Formula	Space group	Method	Density ρ [g cm⁻³]	Signed distance to the hull of all other phases (positive above) [meV per atom]	Density of states at the Fermi level [per eV per atom]
orthorhombic Co₂Dy₂Mg	Immm	DFT (r2SCAN)	7.85	55	0.51